formula; symmetry; system; method; remark; result
ZnCu₂GeS₂Se₂; No. 31; (010) face, 13.2 Å film; HSE12s; -; ionization potential 5.81 eV
Fr₃HBr₂; No. 164; -; HSE06; doubtful; hole mass (harmonic mean over directions) 6.799 m_e
Sr2Bi2O2Se3; C2/m; (010) surface, 8.1 Å film; r2SCAN; -; theoretical band gap 1.81 eV
GaFe₅Ti₄; No. 123; -; PET-OMat-S (machine-learned potential); -; "elastic constant C44 79.37 GPa; Poisson's ratio (Hill average) 0.270; longitudinal speed of sound in a polycrystal 6.545 km/s; transverse speed of sound in a polycrystal 3.674 km/s; elastic Debye temperature 521.8 K"
LaPrAg2O5; Cm; -; HSE06; -; theoretical band gap 0.00 eV
Al₃Ga₃P₂As₄; No. 6; -; GFN1-xTB (tight binding); -; bulk modulus 65 GPa
ThCr2Si2-type Co₂NpSi₂; -; point defect Al_{Co}, 10% Al; PBEsol; not the ground state; "density of states within about 0.4 eV of the Fermi level 1.669 states/eV per atom; spin polarisation near the Fermi level 59.98 %; net spin moment of the cell 18.42 μB; largest spin moment on one atom 3.130 μB"
ErLiS₂; No. 166; -; PBEsol; doubtful: the run may have ended in a false, metastable or unconverged electronic or spin state; "density of states within about 0.2 eV of the Fermi level 3.942 states/eV per atom; mean Fermi velocity 0.268 10⁵ m/s; spin polarisation near the Fermi level -98.84 %; largest spin moment on one atom 2.674 μB"
PtHfS₄; No. 12; 2D sheet, 1 layer; LDA; -; cleavage energy 0.28 J/m²
Al₅CuIr₄; No. 123; -; r2SCAN; -; "lattice constant a 2.968 Å; lattice constant c 15.11 Å"
La6RuSn2; P-62m; (10-10) surface, 7.3 Å film; r2SCAN; -; surface energy 0.91 J/m²
Au₆MgBa₂Si; No. 166; -; PBEsol; -; bulk modulus 70 GPa
Sn₂Ge₂Si₉C; No. 8; -; LDA; doubtful: it includes the strain energy of another functional's geometry; formation energy 0.18 eV per atom
Ta2NbMoSe8; P-6m2; -; HSE06+D3(BJ); -; density of states within about 0.4 eV of the Fermi level 0.437 states/eV per atom
Ca2Ir3RhP4; C222; S substituting for P (site 1 of 3), 1 in 12; PBEsol; -; substitution energy 0.70 eV
Ga₃Fe₂; No. 164; -; r2SCAN; -; net magnetic moment 0.90 μB per atom
TaRhCoZn; I-4m2; -; r2SCAN; -; "lattice constant a 4.017 Å; lattice constant c 6.732 Å"
TiHf₂Se₄Te₂; No. 8; -; r2SCAN+D3(BJ); -; mean spacing of the layers 6.434 Å
BiPd₆Zr; No. 123; point defect Cd_{Bi}, 1 in 4; r2SCAN; -; substitution energy -1.22 eV
AlScYMg; No. 216; (110) face, 5.0 Å film; r2SCAN; -; density of states within about 0.2 eV of the Fermi level 1.415 states/eV per atom
Cd₃BeMg₂Te₆; No. 156; -; HSE06; -; "theoretical widest gap near the Fermi level 1.999 eV; theoretical gap between filled and empty levels 1.999 eV"
NaKPH; No. 156; (112̄0) face, 12.4 Å film; r2SCAN; -; surface energy 0.39 J/m²
Bi₂MgBa₂; No. 36; (100) face, 5.0 Å film; HSEsol; -; electron affinity 1.62 eV
AlInSe₃; No. 9; -; r2SCAN; -; mean distance from Al to its 4 nearest neighbours 2.413 Å